DFT results

We ran HSE06 on N_i point defect near the interface of a-Al₂O₃ on a-InGa₃Zn₂O₈ (0.7 Å into the amorphous InGa3Zn2O8 from interface 2, bonded to 1 In + 2 O at charge +3, bonded to 1 Ga + 1 O + 2 Zn at charge -1) (remark: one site in one model) and found that its total spin magnetisation in charge state +1 is 2 μ_B, its shortest bond length of the N atom, to O, charge state +1 is 1.227 angstrom, its IAO atomic charge of N for the defect in charge state +1 is -0.15 e and its highest Hirshfeld atomic spin density, on N, q = +1 is 0.97 μ_B.